First-principles data

| Compound | Space group | Functional | Volume [Å³ per atom] |
|---|---|---|---|
| RhCuS₂ | No. 166 | rev-vdW-DF2 | 18.2 |